DFT results

HSE06-D3(BJ)//r²SCAN+rVV10 gives the reaction SiH4(g) + NH2* → NH(SiH3)* + H2(g) (exchange with a surface group; the molecule's Si atom gives one of its own H atoms to the leaving group, and takes the surface's) at a surface Al atom on H-terminated AlN(0001) apart from the reaction site (θ(H) = 3/4, H adsorbed on a neighbouring Al atom, in-plane cell area 1.00 nm²) (remark: not checked against measurements; the surface rearranged as it relaxed) a ΔE_rxn from the separated reactants to the separated products of -0.51 eV.